## triclinic KTiBr4 (space group P-1, no. 2)
r2SCAN+U+rVV10 results
net moment: 0.00 μB/atom

## AuNp2I8 (space group P-1)
r2SCAN+rVV10 results
net moment: 0.64 μB/atom

## rhombohedral ordered Mg0.75Zn0.25Cl2 (space group R-3m, no. 166)
HSE06 results
calculated band gap: 5.92 eV

## tetragonal La2AgAu3Zn4 (space group P-4m2, no. 115)
r²SCAN results
plasma frequency: 4.60 eV
rms Fermi velocity: 5.07 ×10⁵ m/s
resistivity times mean free path: 12.6 ×10⁻¹⁶ Ω m²
lowest plasma frequency: 3.19 eV
highest plasma frequency: 5.16 eV
resistivity times mean free path along best axis: 9.92 ×10⁻¹⁶ Ω m²

## orthorhombic Au2ZnAl6 (space group Immm, no. 71)
r²SCAN results
absorption of a small sphere in water (400 to 700 nm): 9.4 μm²/μm³
absorption of a small sphere in water (700 to 1350 nm): 11 μm²/μm³

## monoclinic C12H14Cl2N2O2 (space group C2/c, no. 15)
r2SCAN+rVV10 results
field gradient Vzz (O): -14.0 ×10²¹ V/m²
field gradient's asymmetry (O): 0.44
quadrupole coupling size (O): 8.66 MHz
highest NQR line (O): 2.51 MHz
field gradient Vzz (N): -6.61 ×10²¹ V/m²
field gradient's asymmetry (N): 0.43

## hexagonal HfPdAl (space group P-62m, no. 189)
r²SCAN results
resistivity times mean free path along worst axis: 247 ×10⁻¹⁶ Ω m²

## orthorhombic SrCuScTe2Se (space group Cmcm, no. 63)
r2SCAN+rVV10 results
field gradient Vzz (Te): 8.42 ×10²¹ V/m²
field gradient's asymmetry (Te): 0.19
field gradient Vzz (Se): 6.19 ×10²¹ V/m²
field gradient's asymmetry (Se): 0.33

## orthorhombic RbCoPu2S4 (space group Cmcm, no. 63)
r²SCAN results
states at Fermi level with spin-orbit coupling: 0.27 per eV per atom

## orthorhombic Sc3ZnC4 (space group Immm, no. 71)
r²SCAN results
nearest neighbours (C–C): 1.41 Å
nearest neighbours (Zn–C): 2.23 Å
nearest neighbours (Sc–C): 2.33 Å

## C15H11NO2 (space group P-1)
r2SCAN+rVV10 shifted to the HSE06 gap results
onset of direct absorption at 1 per μm: 3.62 eV
calculated onset above band gap: 0.10 eV
onset of direct absorption at 10 per μm: 4.45 eV
direct absorption at 589 nm: 0.00 per μm
efficiency of an ideal solar cell 0.5 μm thick by direct absorption: 0.8 %

## rhombohedral Rb2BaZn3F12 (space group R-3m, no. 166)
r²SCAN results
states at the Fermi level per eV per atom of its element (Ba 5d): 0.007
states at the Fermi level per eV per atom of its element (Zn 3d): 0.37
states at the Fermi level per eV per atom of its element (F 2p): 0.22